Computed values

formula; space group; case; theory; result
La3Ag4P4O2; I4/mmm; -; r2SCAN; "Re εr at 633 nm wavelength 11; imaginary permittivity ε″ at 633 nm 8.3"
Ce1 Na3 Se6 Sn2; C2/m; Mössbauer signal from 119Sn nuclei; r²SCAN+rVV10; "Sn isomer shift δ (vs. CaSnO3 or SnO2) 3.18 mm/s; Sn Mössbauer ΔEQ 0.01 mm/s; main component Vzz of the EFG tensor at Sn -0.088 ×10²¹ V/m²; quadrupole asymmetry parameter for tin 0.37"
C8H8Br2N4O2Re; C2/c; -; r²SCAN+rVV10 shifted to the HSE06 gap; "static refractive index n(0) 1.90; optical dielectric constant 3.61; optical constant n at 589 nm 1.90; birefringence in the long-wavelength limit 0.048; optical anisotropy Δn (589 nm) 0.169; energy at which direct absorption first reaches 1 per micrometre 1.34 eV"
Mo1 Rh1 Ru1 W1; Pmmm; -; r2SCAN; "tungsten 5d occupation number per atom 4.8; centroid of the occupied W 5d PDOS (EF = 0) -2.87 eV; molybdenum 4d occupation number per atom 5.2; centroid of the occupied Mo 4d PDOS (EF = 0) -2.76 eV; ruthenium 4d occupation number per atom 7.2; centroid of the occupied Ru 4d PDOS (EF = 0) -2.76 eV"
Ag7 S1 Te3; Cm; -; r2SCAN; ρλ figure of merit along the worst transport axis 86.5 ×10⁻¹⁶ Ω m²
As3 Sb1; R3m; -; r²SCAN+rVV10; "main component Vzz of the EFG tensor at Sb -9.20 ×10²¹ V/m²; quadrupole asymmetry parameter for antimony 0.00; absolute value of eQV_zz/h at the antimony nucleus 121 MHz; highest nuclear quadrupole resonance frequency of antimony 36.2 MHz"
K1 O10 V4; Cmcm; -; r²SCAN+U; "mean atoms-in-molecules (AIM) basin volume for K 20.0 Å^3; mean atoms-in-molecules (AIM) basin volume for V 6.8 Å^3; mean atoms-in-molecules (AIM) basin volume for O 14.6 Å^3"
Hf1 N1 Zr2; Cmc21; -; r2SCAN; "Hf 5d projected DOS at the Fermi level (states/eV per Hf atom) 0.59; Zr 4d projected DOS at the Fermi level (states/eV per Zr atom) 0.72; N 2p projected DOS at the Fermi level (states/eV per N atom) 0.070"